At the r2SCAN+rVV10 level, the reaction O-Ti(NMe2)3* + H2O → O-Ti(NMe2)2(OH)* + HNMe2 (co-reactant's ligand exchange; following O-H* + Ti(NMe2)4 → O-Ti(NMe2)3* + HNMe2; the grafted Ti is bonded to two O and one OH of the surface) on amorphous Ta2O5 with 4.7×10¹⁴ OH/cm² (slab model with a 1.27 nm² lateral cell) (remark: not checked against measurements; one patch of a glass that a learned potential made) shows a binding energy before reaction (negative if bound) of -0.88 eV and a reaction energy at the most stable site found, from separated reactants to separated products of -1.16 eV.

At the r2SCAN+rVV10 level, the etch step H(g) → H (on its neighbour C), with the surface's C-C parted (the first reaction of H• near the C-C back bond of (*C)2(*CH)CH) on diamond(100)-(2×1) surface whose dimer atoms each carry one H (periodic surface cell, 1.01 nm² in area) (remark: not checked against measurements) shows an initial-state adsorption energy E_ads (negative values indicate binding) of -0.09 eV and a product energy with respect to the separated reactants of 0.53 eV.

According to HSE06 ΔSCF, a Si atom (bonded to 3 O at 1.59 to 1.90 Å and 1 Si at 2.35 Å; bonded to the added O; at the Si0.75Ge0.25/SiO2 interface at the channel's upper face) at a Si dangling bond (backed by one Ge, one O and one Si) with added O (charge +1; 0.2 Å into the Si0.75Ge0.25 from the Si0.75Ge0.25/SiO2 interface at the channel's upper face) in a stack of HfO2/SiO2 on Si0.75Ge0.25(001) strained to Si (remark: atoms' shifts narrowly missed their lab check; one small model of the interface; the alloy is an ordered stand-in; the defect has rebonded away from its first site; the frozen core made Si's shifts 12% too large in test molecules) has a ΔEB(Si 2p) with respect to the mean EB inside the Si0.75Ge0.25 without the defect of 3.08 eV.

According to harmonic transition-state theory on RPBE//rev-vdW-DF2, the surface step IrF6* + B* → IrF5* + BF* on the (100) face of iridium has a log10(kf/s⁻¹) at 200 °C, per site at unit coverages of 4.8, a log10(kf/s⁻¹) at 300 °C, per site at unit coverages of 6.1, a log10(kf/s⁻¹) at 400 °C, per site at unit coverages of 7.0 and a log10 of the reverse reaction rate per site in s⁻¹ at unit coverages and 300 °C of -16.7.

At the DFT (r2SCAN) level, boron on a lattice site adjacent to platinum on a lattice site in silicon (total magnetic moment 0 μB for q = +1 and 1 μB for q = 0) (remark: such values missed their lab check) shows a reorganisation energy λ for q = +1, starting at the q = 0 equilibrium geometry of 0.06 eV, an electron–phonon coupling strength (Huang–Rhys factor) in charge state +1, from the geometry of charge state 0 of 3.2, a ħΩ (charge +1, +1/0 configuration coordinate) of 18 meV, a reorganisation energy λ for q = 0, starting at the q = +1 equilibrium geometry of 0.07 eV, an electron–phonon coupling strength (Huang–Rhys factor) in charge state 0, from the geometry of charge state +1 of 3.3 and a ħΩ (charge 0, +1/0 configuration coordinate) of 20 meV.

According to binary-encounter-Bethe (BEB) theory on Hartree-Fock orbitals with an ωB97M-V threshold, gaseous MnCp(CO)2(PH3) (name: dicarbonyl(cyclopentadienyl)(phosphine)manganese) (remark: not checked against measurements; its ionization threshold is unsure) has a maximum total electron-impact ionization cross section of 23.2 Å² and an electron energy E_max at peak ionization cross section of 84 eV.

According to DFT (r2SCAN), an O vacancy near the interface of amorphous Al2O3 on amorphous SiO2 (2.6 Å into the amorphous Al2O3 from interface 1) (remark: one site in one model; shallow levels aren't counted; a nearby site is lower; a lower state of another sort isn't counted; a lower structure may be missing) has a stable charge state at the VBM of amorphous Al2O3 of 2 e and a most stable charge state when EF lies at the CBM of a-Al2O3 of 0.00 e.

At the PBEsol on rescaled r2SCAN geometries level, a free-standing 0.66 nm thick (100) film of CoSi (P213) (12 atomic layers, both faces Co/Si-terminated and cut 0.87 Å above the next Co/Si layer, with 5.2 Cl atoms/nm² adsorbed in an ordered layer on the top face, 300 K, current along the more conductive in-plane <100> axis) (remark: not checked against measurements; a lower magnetic state may have been missed; functionals differ widely on its moments) shows a Sharvin conductance per unit width of 3.33 G₀/nm, a ballistic Landauer conductance per cross-sectional area G/A of 0.392 ×10¹⁵ S/m², a bulk-normalized ballistic conductance per area of 5.18, a conductivity relative to bulk at the same constant relaxation time of 3.98, a ratio of majority-spin to total ballistic conductance of 52 % and a fraction of the adsorbate-free film's ballistic conductance along the same lattice direction of 0.976.

At the HSE06-D3(BJ)//r2SCAN+rVV10 level, the reaction O-SiH2(SiH3)* + O3 → O-SiH(SiH3)(OOOH)* (oxidant's insertion; following O-H* + Si3H8 → O-SiH2(SiH3)* + SiH4; the grafted Si is bonded to one O of the surface) on SiO2(101) surface (α-cristobalite) bearing 4.9 OH/nm² as single silanols (slab model with a 1.63 nm² lateral cell) (remark: not checked against measurements) shows a binding energy before reaction (negative if bound) of -0.28 eV, an E_rxn (product vs. separated reactants) of -3.68 eV and an energy of the product at the best site found, relative to the separated reactants of -3.93 eV.

At the PBEsol on rescaled r2SCAN geometries level, a freestanding 1.13 nm (100) film of hafnium nitride (Fm-3m) (5-monolayer film, J ∥ [001], 300 K) (remark: not checked against measurements) shows a Sharvin conductance per unit width of 13.2 G₀/nm, a ballistic Landauer conductance per cross-sectional area G/A of 0.910 ×10¹⁵ S/m², a bulk-normalized ballistic conductance per area of 0.844 and a conductivity relative to bulk at the same constant relaxation time of 0.711.

According to LC-ωPBE-D3(BJ)/SMD//B3LYP-D4, the aqueous cleavage of the Hf-N bond of Hf(OH)3-NHHf(OH)3 (a cluster model of the oxidised surface of a nitride of Hf) by H3PO4 (3 further explicit waters, etchant at 1 mol/L, a path on which the metal first binds the new group) (remark: this method missed its lab check; the change with temperature is unreliable; another path, with a much lower barrier, may be taken instead; rough, as its top isn't a saddle; the metal has fewer neighbors than in many solids, so may react far more easily than its film; the metal may hold too few waters; ωB97M-V's barriers on metals are below measured ones; forms with a further bridge, which can be much lower, were left out) has a log10 of the per-bond transition state theory rate in s⁻¹ at 80 °C in 1 M etchant of 3.1 and a log10 of the per-bond transition state theory rate in s⁻¹ at 160 °C in 1 M etchant of 5.2.

According to optB88-vdW on rev-vdW-DF2 geometries, an ordered monolayer of the sulfonic acid C10H5F17O3S (R-SO3H → RSO3* + H*, R = 1H,1H,2H,2H-perfluorodecyl, H* on a surface anion) on bare rutile SnO2(110) (remark: this kind of calculation missed its lab check; sensitive to the slab's thickness) has a most favourable monolayer density in terms of energy per molecule (of 1.86, 2.33 and 3.11) of 2.33 molecules/nm².

According to transition-state theory on RPBE with r2SCAN+rVV10's prefactor, a single W adatom on Mo(110) with 0.25 ML Mg substituted into the top layer (remark: not checked against measurements; the added element's arrangement is assumed; the prefactor is assumed, and may be tenfold off) has a surface exchange rate per path for the adatom at 25 °C of 2.2e-22 s⁻¹, a surface exchange rate per path for the adatom at 100 °C of 1.9e-15 s⁻¹, a surface exchange rate per path for the adatom at 250 °C of 1.4e-07 s⁻¹ and a surface exchange rate per path for the adatom at 400 °C of 0.0034 s⁻¹.

At the DFT (r2SCAN) level, a substitutional chromium impurity at the gallium site in Al3GaP4 (P-43m) (chemically ordered alloy) shows a nearest-neighbour distance dNN of Cr (neighbour: P), charge -2 of 2.43 Å and an off-centre displacement of the Cr atom at charge -2 of 0.01 Å.

According to r2SCAN-D4/SMD//B3LYP-D4, the cleavage of the Ge–Si bond by aqueous F⁻ in the GeH2(SiH3)-SiH3 cluster model of SiGe (cluster-continuum, 1 added explicit waters, etchant at 1 M, direct pathway without adduct intermediate) (remark: this method missed its lab check; the change with temperature is unreliable; with so few waters the barrier may be far off; ωB97M-V's barriers for Ge and SiGe are far above those from measured etch rates) has a log10 of the per-bond transition state theory rate in s⁻¹ at 80 °C in 1 M etchant of -7.4.

At the DFT (r2SCAN) level, Sn dissolved in hafnium diboride (P6/mmm) (Δμi ≤ 0 and vacancy E_f ≥ 0 as the only bounds on the rich limits, no limits from other compounds) (remark: this method missed its lab check; may not be converged with the cell's size; this route is in doubt) shows an activation energy for Hf-vacancy-mediated diffusion at equilibrium under Hf-rich conditions, referenced to the most stable site of 10.45 eV and a Q (V_Hf mechanism, equilibrium, B-rich, from the most stable site) of 6.47 eV.